Calculated properties

We ran DFT-r2SCAN on P_{Se} (site 2 of 6) in magnesium cadmium selenide (MgCd2Se3) (No. 8) (1 of 12 replaced) and found that its lattice constant a is 22.41 Å, its lattice constant b is 4.264 Å, its lattice constant c is 7.368 Å, its mean distance from the doped site to its 4 nearest neighbours is 2.533 Å and its change in volume per atom is -0.959 %.

When barium lanthanum telluride (BaLaTe2) (No. 123) is calculated with DFT-r2SCAN, the lattice constant a is 4.769 Å and the lattice constant c is 6.738 Å.

We ran DFT-r2SCAN on intermetallic Nb8Sn (No. 139) and found that its lattice constant a is 9.899 Å, its lattice constant c is 3.391 Å, its density is 8.615 g/cm³, its mean distance to the nearest neighbour is 2.844 Å and its shortest distance between two atoms is 2.798 Å.

When Ru_{Zn} in LiNbO3-type ZnTiO3 (1 of 8 replaced) is calculated with DFT-r2SCAN, the lattice constant a is 5.064 Å, the lattice constant c is 13.86 Å, the mean distance from the doped site to its 6 nearest neighbours is 2.093 Å and the change in volume per atom is 0.061 %.

We ran DFT-r2SCAN on intermetallic AgCu5Zn4 (No. 123) (remark: doubtful: the k-mesh, or the interpolation on it, may be too coarse) and found that its lattice constant a is 2.853 Å and its lattice constant c is 15.75 Å.

When Au13Ag3 (Amm2) is calculated with DFT-r2SCAN, the lattice constant a is 8.144 Å, the lattice constant b is 8.303 Å and the lattice constant c is 8.277 Å.

We ran DFT-r2SCAN on CaAu2In2 (I4/mmm) and found that its lattice constant a is 4.363 Å, its lattice constant c is 12.45 Å, its density is 9.302 g/cm³, its mean distance to the nearest neighbour is 2.868 Å and its shortest distance between two atoms is 2.676 Å.

We ran DFT-r2SCAN on Sb_{Te} (3-fold site) in AgTe3I (No. 53) (1 of 24 replaced) and found that its lattice constant a is 16.55 Å, its lattice constant b is 4.883 Å, its lattice constant c is 8.934 Å, its mean distance from the doped site to its 3 nearest neighbours is 2.785 Å and its change in volume per atom is -0.619 %.

When ordered Hf0.25Zr0.75O2 (No. 21) is calculated with DFT-r2SCAN, the lattice constant a is 5.669 Å, the lattice constant b is 10.66 Å and the lattice constant c is 5.669 Å.

When Hf_{Sc} in cubic ScN (doped with 3.7% hafnium) is calculated with DFT-r2SCAN, the lattice constant a is 4.508 Å, the mean distance from the doped site to its 6 nearest neighbours is 2.214 Å and the change in volume per atom is -0.099 %.

When Bi2InS4Cl (No. 12) is calculated with DFT-r2SCAN, the lattice constant a is 12.54 Å, the lattice constant b is 3.916 Å, the lattice constant c is 8.851 Å, the density is 5.969 g/cm³, the mean distance to the nearest neighbour is 2.699 Å and the β of the conventional cell is 116.9 °.

When P_{Se} (site 1 of 7) in W3ReSe7Te (No. 6) (doped with 14.3% phosphorus) is calculated with r2SCAN+D3(BJ), the lattice constant a is 5.701 Å, the lattice constant b is 3.304 Å, the lattice constant c is 13.17 Å, the mean distance from the doped site to its 3 nearest neighbours is 2.444 Å and the change in volume per atom is -2.066 %.

We ran DFT-r2SCAN on Cd_{Tl} in potassium thallium tantalum selenide (KTl2TaSe4) (No. 121) (doped with 12.5% cadmium) and found that its lattice constant a is 7.884 Å, its lattice constant c is 8.091 Å, its mean distance from the doped site to its 4 nearest neighbours is 2.916 Å and its change in volume per atom is -1.642 %.

When intermetallic BaCaPt2Ga2 (No. 164) is calculated with DFT-r2SCAN, the lattice constant a is 4.395 Å and the lattice constant c is 8.426 Å.

When C_{S} in Zr3N2S (No. 194) (1 of 6 replaced) is calculated with DFT-r2SCAN, the lattice constant a is 3.303 Å, the lattice constant c is 17.33 Å, the mean distance from the doped site to its 6 nearest neighbours is 2.423 Å and the change in volume per atom is -1.255 %.

When Cu6TaNbSe8 (I-4m2) is calculated with DFT-r2SCAN, the lattice constant a is 8.011 Å and the lattice constant c is 11.33 Å.

When indium copper hafnium selenide (InCuHfSe3) (No. 63) is calculated with DFT-r2SCAN, the lattice constant a is 3.827 Å, the lattice constant b is 14.47 Å and the lattice constant c is 10.10 Å.

When Se_{S} (site 1 of 7) in cadmium zinc sulfide (Cd4Zn3S7) (No. 44) (doped with 7.14% selenium) is calculated with DFT-HSE06, the lattice constant a is 4.012 Å, the lattice constant b is 4.019 Å, the lattice constant c is 40.31 Å, the mean distance from the doped site to its 4 nearest neighbours is 2.543 Å and the change in volume per atom is 0.999 %.

We ran DFT-r2SCAN on Hf_{Y} in yttrium vanadium oxide (YVO4) (No. 63) (1 of 6 replaced) and found that its lattice constant a is 5.797 Å, its lattice constant b is 8.581 Å, its lattice constant c is 7.047 Å, its mean distance from the doped site to its 6 nearest neighbours is 2.095 Å and its change in volume per atom is -2.037 %.

When Zn_{Cu} (site 2 of 2) in intermetallic BaSrCu (No. 1) (1 of 12 replaced) is calculated with DFT-PBEsol, the lattice constant a is 4.325 Å, the lattice constant b is 7.434 Å, the lattice constant c is 8.029 Å, the mean distance from the doped site to its 2 nearest neighbours is 2.466 Å and the change in volume per atom is 0.223 %.

When Ta_{V} (site 2 of 3) in barium vanadium oxide (Ba5V5O14) (No. 164) (1 of 5 replaced) is calculated with DFT-r2SCAN, the lattice constant a is 5.832 Å, the lattice constant c is 12.04 Å, the mean distance from the doped site to its 6 nearest neighbours is 2.004 Å and the change in volume per atom is 2.131 %.

We ran DFT-r2SCAN on Bi_{As} (site 6 of 6) in Ga8PAs6Sb (No. 6) (1 of 12 replaced) and found that its lattice constant a is 7.039 Å, its lattice constant b is 4.060 Å, its lattice constant c is 13.44 Å, its mean distance from the doped site to its 4 nearest neighbours is 2.640 Å and its change in volume per atom is 2.175 %.

We ran DFT-r2SCAN on Rh_{Al} in intermetallic MnAl (No. 221) (1 of 16 replaced) and found that its lattice constant a is 3.037 Å, its mean distance from the doped site to its 8 nearest neighbours is 2.672 Å and its change in volume per atom is 0.586 %.

We ran DFT-r2SCAN on a K-for-Rb substitution in RbGaCr2O8 (C2/m) (1 in 4) and found that its lattice constant a is 8.577 Å, its lattice constant b is 5.442 Å, its lattice constant c is 7.952 Å, its mean distance from the doped site to its 10 nearest neighbours is 3.040 Å and its change in volume per atom is -1.150 %.